Formula, Space group, System, Theory, Remark, Result
oxygen vacancy near the SiO₂/Si(001) interface, -, "0.0 Å into the Si from interface 1, total charge 0, reaction: Si-Si + HF → Si-F + H-Si", HSE, one path at one site in one model; an end point may not be fully relaxed; the path dips below its end; the reactants have a lower arrangement; not checked against measurements, reaction energy (final less initial state) -0.11 eV
"thermal ALD of CoSi2 on Si-terminated CoSi2(111) from Co(acac)2, then Si3H8", -, "doses: 10 Pa for 2 s then 100 Pa for 10 s, with 5 s purges, acac: acetylacetonate", a mean-field microkinetic model on optB88-vdW//rev-vdW-DF2 (worse than guessing on published processes), "this model missed its lab check; growth from the precursor alone may be false; the model has no sink for the precursor's carbon, so any that stays limits growth; saturation is unsure, as dense layers rebuild the surface; no growth of CoSi2, with solid SiO2 favoured; that may be false, as this functional puts deposition too far uphill", net Co growth per cycle (400 °C) 0.00 atoms/nm²; net Si growth per cycle (400 °C) 0.0058 atoms/nm²
the aqueous reaction HF + SiF(NH2)2(NHSiH3) → SiH3(NH2) + SiF2(NH2)2, -, "undissociated molecules at 1 mol/L in pure water, no explicit solvent", ωB97M-V/C-PCM//B3LYP-D4, checked against only a few measurements, Gibbs energy of reaction at 25 °C -78.3 kJ/mol
"amorphous mixed oxide of indium, gallium and zinc in the atomic proportions 4:1:1", -, "Zn atom (bonded to 5 O; to 4 O without the defect; 3.39 Å from the defect) at an O vacancy (charge +2; the missing O was bonded to 3 In and 1 Zn; nearest metals In at 2.4 Å, In at 2.6 Å, Zn at 2.6 Å, In at 2.7 Å and In at 3.3 Å)", HSE06 on r2SCAN geometries, such values missed their lab check; a learned potential made the glass, quadrupole coupling C_Q of ⁶⁷Zn -18.3 MHz
amorphous InGaZnO₄ with a low mass density of 5.53 g cm⁻³, -, "Ga atom (bonded to 4 O; 2.61 Å from the defect) at an O vacancy (charge +2; the missing O was bonded to 1 In, 1 Ga and 1 Zn; nearest metals Ga at 2.0 Å, Zn at 2.1 Å, In at 2.3 Å, Ga at 2.6 Å and Ga at 3.3 Å)", HSE06 on r2SCAN geometries, such values missed their lab check; a learned potential made the glass; includes a lasting rearrangement of the glass, quadrupole coupling C_Q of ⁷¹Ga 16.1 MHz
OH adsorbed on the bare (111) facet of Ni, -, "coverage 1.20 per nm², intact", vdW-DF2, the same calculation in r2SCAN+rVV10 missed its lab check, adsorption energy (negative if bound) -3.09 eV
interstitial O atom in a TiN(001)/amorphous ZrO₂/TiN(001) structure with 5.2 O/nm² added, -, "1.9 Å from the electrode's outer plane at interface 1, 8.6×10¹³ per cm²", LAK, one site in one model; only its sign was checked against measurements, shift of the electron barrier (positive if the effective work function rises) 0.08 eV
the gas-phase reaction P(SMe)3 → P(SMe)2 + SMe, -, -, ωB97M(2)//PBE0-D3(BJ), not checked against measurements, bond dissociation enthalpy at 298 K 258.9 kJ/mol
"silicon (100) surface, 2×1 dimer reconstruction, with one hydrogen atom on each dimer atom", -, "reaction Si-H* + Si2H6 → Si-SiH3* + SiH4, 1.18 nm² cell, gas at 10 Pa", transition-state theory on HSE06-D3(BJ)//r2SCAN+rVV10, not checked against measurements, log10 of the rate constant of desorption of the gaseous product in s⁻¹ (250 °C) 13.0
pair of neutral Be and Zr atoms in vacuum, -, "lowest electronic state found, head-on collision, by centre-of-mass energy", scalar-relativistic CCSD(T), not checked against measurements, distance of closest approach (at 1000 eV) 0.3495 Å; distance of closest approach (at 3000 eV) 0.206 Å
wurtzite ZnO, No. 186, "(Ga_Zn + V_Zn) complex, charge 0, spin 1/2, about C1 symmetry, nucleus: O with 4 Zn at 1.96 to 1.99 Å, 3.01 Å from the atom with the most spin, the higher in isotropic coupling's size of 2 such", r2SCAN on HSE06 geometries, -, quadrupole coupling eQVzz/h of ¹⁷O -0.60 MHz; net spin on the atom (in its Voronoi cell) 0.041 electrons
alpha-quartz SiO₂, No. 154, "(C_Si + Naᵢ) complex, charge +1, C1 symmetry", PBEsol at r2SCAN's lattice, -, mean distance from C to 3 O neighbours (for the defect's C) 1.384 Å
CH₃C(O)CHCCH₂ adsorbed on the Mo(321) surface, -, -, r2SCAN+rVV10//rev-vdW-DF2, the same calculation in rev-vdW-DF2 missed its lab check, "adsorption energy (negative if bound) -5.11 eV; formation energy (against CH4(g), H2O(g) and H2(g)) 3.00 eV"
aqueous [Sn(HO2)2(OH)2(H2O)2], -, "octahedral, singlet, ligand bound by 2 O, protonated at O ×2; ligand, in any protonation state: peroxide", B3LYP-D4/C-PCM with no outer waters, -, O-H bond length of the most positive H 0.973 Å; zero-point energy 288.3 kJ/mol; coordination number of Sn 6
ZrCl4 adsorbed on bare Cu(100), -, "coverage 0.99 per nm², intact", r2SCAN+rVV10, this method missed its lab check, adsorption energy (negative if bound) -1.91 eV
interstitial Ru in amorphous Ga₂O₃, -, mean over cells' lowest sites, r²SCAN, "not checked against measurements; a learned potential made the glass; charge or spin leaves the guest in some cells; an electronic state is unsure; a charge between them is left out, as it didn't stay on the guest; inside a band", transition level above valence band (+1/-1) 2.68 eV